formula & space group & theory & remark & result \\
\hline
monoclinic Nb4Zr & C2/m & r2SCAN & metallic, and in good metals electrons carry most of the heat & bulk over shear modulus 9.68; longitudinal sound speed 4.55 km/s; transverse sound speed 1.37 km/s; mean sound speed 1.56 km/s; Debye temperature 175 K; minimum lattice thermal conductivity 0.57 W/(m K) \\
orthorhombic CaYO4B & Pnma & r2SCAN shifted to the HSE06 gap & - & refractive index at long wavelengths 1.74; electronic permittivity 3.03; refractive index at 589 nm 1.76; birefringence at long wavelengths 0.031; birefringence at 589 nm 0.032; Abbe number 58 \\